Calculated properties

With r2SCAN, we obtain for Sn substituting for Mg in MgCu3Ga2 (P63/mmc) (1 in 6) an electronic density of states near the Fermi level (within about 0.4 eV) of 0.288 states/eV per atom. Calculations on Sc4MnCrCo6 (C2/m) with r2SCAN yield an electronic density of states near the Fermi level (within about 0.4 eV) of 0.546 states/eV per atom, a spin polarization near E_F of 19.72 % and a highest spin magnetic moment among all atomic sites of 3.363 μB.